DFT results

MACE-MPA-0 (machine-learned potential) predicts that a Sb atom occupying a Sn lattice site (SbSn) in trigonal Si4Ge3Sn in P3m1 (substitution level 1/4) has a substitution energy E_sub of 0.19 eV. PBE gives a (001)-oriented surface of rock-salt titanium(III) nitride in Fm-3m (d_slab = 19.1 Å) a DOS within ~0.2 eV of EF of 0.418 states/eV per atom. r2SCAN predicts that a (101)-oriented surface of C16 Zr2Ni (d_slab = 4.0 Å) has a DOS within ~0.2 eV of EF of 1.125 states/eV per atom. PBE gives a neutral Pt vacancy in C15 NaPt2 in Fd-3m (24-atom cell, Pt-rich) a formation energy of 1.65 eV. rVV10 gives a Bi atom occupying a Te lattice site (BiTe) (site 6 of 6) in trigonal Mo2SeTe3 in P3m1 (substitution level 1/18) (remark: doubtful: the moment doesn't fit the electron count, so bands are partly filled on this k-mesh) a M_tot per cell of 0.504 μB and a maximum spin magnetic moment on a single atom of 0.081 μB. PBE predicts that trigonal InGaPAs in P3m1 has an E_form of -0.28 eV atom⁻¹. PBE predicts that neutral antisite Y on the In sublattice (YIn) in L12 YIn3 (32-atom host supercell) has a DOS within ~0.4 eV of EF of 0.465 states/eV per atom. MACE-MPA-0 (machine-learned potential) gives a (100)-oriented surface of orthorhombic Ga3PAsSb in Imm2 (d_slab = 6.2 Å) a surface formation energy of 0.53 J m⁻². PBE gives a sheet of GeBi2Te4 an a of 4.366 angstrom and a thickness between the outermost atoms of 11.07 angstrom. PBE gives a neutral Ge vacancy (VGe) (site 2 of 4) in monoclinic GeSi2 in Pm (24-atom host supercell) a mean radial displacement of the defect's first coordination shell (positive outward) of -0.047 angstrom and a maximum host-atom displacement of 0.269 angstrom. PBEsol predicts that a (010)-oriented surface of orthorhombic Pd3P in Pnma (d_slab = 11.1 Å) has a DOS within ~0.2 eV of EF of 0.350 states/eV per atom. PBE predicts that a (11-20)-oriented surface of rhombohedral AuGaTe2 in R3m (d_slab = 4.5 Å) has a surface formation energy of 0.05 J m⁻².